monoclinic ScBiS2 (space group C2/c), -2.4% [010] uniaxial strain by DFT (PBEsol) -> lowest ω_opt(Γ) (< 0 if imaginary) 35.23 cm^-1
hexagonal tungsten disulphide (space group P63mc), in the SnS2 lattice by r2SCAN+rVV10 -> lowest ω_opt(Γ) (< 0 if imaginary) -42.40 cm^-1
trigonal zinc hexafluorostannate (space group P312) by DFT (PBEsol) -> lowest ω_opt(Γ) (< 0 if imaginary) 115.5 cm^-1, ⟨ε∞⟩ 2.492, long-wavelength index of refraction (isotropic average) 1.579, extraordinary minus ordinary refractive index 0.023
triclinic AsCl2Br (space group P1) by HSE06+D3 -> lowest ω_opt(Γ) (< 0 if imaginary) 34.07 cm^-1
rhombohedral silver iodate (space group R3m) by vdW-DF3-opt2 -> lowest ω_opt(Γ) (< 0 if imaginary) -90.43 cm^-1
rhombohedral Ba2Au3 (space group R-3m) by DFT (PBEsol) -> lowest ω_opt(Γ) (< 0 if imaginary) 39.86 cm^-1, phonon-induced electrical resistivity parallel to the basal plane at 300 K 33.23 μΩ-cm, e-ph resistivity at 300 K (I ∥ c) 36.84 μΩ-cm, electron-phonon mass enhancement parameter λ 0.385, electron mean free path at 300 K 6.837 nm
orthorhombic Mo2CSi (space group Pmn21) by MACE-MPA-0 (machine-learned potential) -> lowest ω_opt(Γ) (< 0 if imaginary) 85.25 cm^-1
monoclinic Ba5SrS2Se4 (space group C2/m) by r2SCAN meta-GGA -> lowest ω_opt(Γ) (< 0 if imaginary) 61.25 cm^-1
ZrSi2Ge3 (space group P3m1) by DFT (PBEsol) -> lowest ω_opt(Γ) (< 0 if imaginary) -40.19 cm^-1
beta-As2Te3 (space group R-3m) by CHGNet 0.3.0+D3(BJ) (machine-learned potential) -> lowest ω_opt(Γ) (< 0 if imaginary) 31.64 cm^-1
orthorhombic Sc4Se3SCl4 (space group Fmm2), +1% equibiaxial strain in (001) by HSE06+D3(BJ) -> lowest ω_opt(Γ) (< 0 if imaginary) 83.11 cm^-1
hexagonal Ta4SiC2Sb (space group P-6m2) by DFT (PBEsol) -> lowest ω_opt(Γ) (< 0 if imaginary) 73.13 cm^-1, phonon-induced electrical resistivity parallel to the basal plane at 300 K 35.25 μΩ-cm, e-ph resistivity at 300 K (I ∥ c) 34.02 μΩ-cm, electron-phonon mass enhancement parameter λ 0.608, electron mean free path at 300 K 4.233 nm